First-principles data

| Formula | Space group | System | Method | Result | lab value |
|---|---|---|---|---|---|
| Nb2CoAl3 | R-3m, no. 166 | - | r2SCAN meta-GGA | ρ_calc 6.07 g cm⁻³; ΔE vs. competing phases 30 meV per atom; atomisation energy per atom 5.19 eV atom⁻¹; DOS(E_F) 0.50 per eV per atom | - |
| KCr2O4 | P2_1/m, no. 11 | - | r2SCAN+U | ρ_calc 3.70 g cm⁻³; DOS(E_F) 0.438 per eV per atom | - |
| BiAuS2 | P3_121, no. 152 | - | r2SCAN+rVV10 | ρ_calc 8.01 g cm⁻³; ΔE vs. competing phases 55 meV per atom; atomisation energy per atom 3.38 eV atom⁻¹ | - |
| NaLi17O9 | Imm2, no. 44 | - | r2SCAN meta-GGA | ρ_calc 2.10 g cm⁻³; ΔE vs. competing phases 29 meV per atom; atomisation energy per atom 3.90 eV atom⁻¹ | - |
| KLi8CuCo5Si5O20 | Cc, no. 9 | - | r2SCAN+U | ρ_calc 3.45 g cm⁻³; ΔE vs. competing phases 44 meV per atom | - |
| Cu2MgHfO4 | Pnnm, no. 58 | - | r2SCAN meta-GGA | ρ_calc 6.55 g cm⁻³; ΔE vs. competing phases 57 meV per atom; atomisation energy per atom 5.71 eV atom⁻¹ | - |
| TiBrCl | R3m, no. 160 | - | r2SCAN+rVV10 | ρ_calc 3.77 g cm⁻³; ΔE vs. competing phases 22 meV per atom; atomisation energy per atom 4.17 eV atom⁻¹ | - |
| BaGa2Te4 | I422, no. 97 | - | r2SCAN+rVV10 | ρ_calc 5.37 g cm⁻³; ΔE vs. competing phases 7 meV per atom; atomisation energy per atom 3.54 eV atom⁻¹ | - |
| NaMgAl3TiSi2O12 | C2, no. 5 | - | r2SCAN meta-GGA | ρ_calc 3.14 g cm⁻³; ΔE vs. competing phases 27 meV per atom; atomisation energy per atom 6.20 eV atom⁻¹ | - |
| Ta33Ni7Si8 | I422, no. 97 | - | r2SCAN meta-GGA | ρ_calc 14.28 g cm⁻³; ΔE vs. competing phases 93 meV per atom; atomisation energy per atom 7.31 eV atom⁻¹; DOS(E_F) 0.69 per eV per atom | - |
| Hf2W3Al | P6_3/mmc, no. 194 | - | r2SCAN meta-GGA | ρ_calc 14.57 g cm⁻³; ΔE vs. competing phases 71 meV per atom; atomisation energy per atom 6.89 eV atom⁻¹; DOS(E_F) 0.79 per eV per atom | - |
| antimony(III) telluride | C2/m, no. 12 | - | r2SCAN+D4 | ρ_calc 6.06 g cm⁻³ | Sb2Te3 (trigonal, R-3m): density = 6.47 g/cm³ |
| Cd32O31F | Pm-3m, no. 221 | no spin | r2SCAN+rVV10 | ρ_calc 8.23 g cm⁻³; atomisation energy per atom 3.39 eV atom⁻¹; DOS(E_F) 0.021 per eV per atom | - |
| Ni3Te | Cmcm, no. 63 | - | r2SCAN meta-GGA | ρ_calc 9.25 g cm⁻³; ΔE vs. competing phases 128 meV per atom; atomisation energy per atom 4.03 eV atom⁻¹; DOS(E_F) 0.90 per eV per atom | - |
| Mg15ZrTi16O48 | R3 | - | r2SCAN meta-GGA | ρ_calc 4.02 g cm⁻³; atomisation energy per atom 6.25 eV atom⁻¹; DOS(E_F) 0.206 per eV per atom | - |
| NiPtCuIn | Pmmm, no. 47 | - | r2SCAN meta-GGA | ρ_calc 12.63 g cm⁻³; ΔE vs. competing phases 55 meV per atom; atomisation energy per atom 4.41 eV atom⁻¹; DOS(E_F) 0.35 per eV per atom | - |
| Mo3Ga2N2 | P-6m2, no. 187 | - | r2SCAN meta-GGA | ρ_calc 8.58 g cm⁻³; ΔE vs. competing phases 105 meV per atom; atomisation energy per atom 4.92 eV atom⁻¹; DOS(E_F) 0.59 per eV per atom | - |
| Ni(BF4)F | C2/c, no. 15 | - | r2SCAN+U | ρ_calc 3.25 g cm⁻³; ΔE vs. competing phases -7 meV per atom | - |
| Na3Al3Sb4 | I-43d, no. 220 | - | r2SCAN meta-GGA | ρ_calc 4.15 g cm⁻³; atomisation energy per atom 2.68 eV atom⁻¹ | - |
| Mg21Ta10N30 | P-1, no. 2 | - | r2SCAN meta-GGA | ρ_calc 7.06 g cm⁻³; ΔE vs. competing phases 29 meV per atom; atomisation energy per atom 5.52 eV atom⁻¹ | - |
| Ti3VO6 | Cc | - | r2SCAN meta-GGA | ρ_calc 4.61 g cm⁻³; ΔE vs. competing phases 39 meV per atom; atomisation energy per atom 6.62 eV atom⁻¹ | - |
| PbFCl-type yttrium sulfide fluoride | - | - | r2SCAN meta-GGA | ρ_calc 4.78 g cm⁻³; ΔE vs. competing phases -17 meV per atom; atomisation energy per atom 6.00 eV atom⁻¹ | density = 4.79 g/cm³ (tetragonal PbFCl type, X-ray density) |
| MnPd6Pb | R-3m | - | r2SCAN meta-GGA | ρ_calc 11.76 g cm⁻³; ΔE vs. competing phases 23 meV per atom; atomisation energy per atom 4.15 eV atom⁻¹; DOS(E_F) 0.65 per eV per atom | - |
| Sr2Cu(AsO4)2 | C2/m, no. 12 | - | r2SCAN+U | ρ_calc 4.29 g cm⁻³; ΔE vs. competing phases 3 meV per atom | - |